Simulation summary

crystal, symmetry, functional, density [g cm⁻³], formation energy with respect to competing phases [meV atom⁻¹], total DOS at the Fermi energy [per eV per atom]
NiIn3O6, "P-1, No. 2", r2SCAN+U, 6.89, 78, 0.06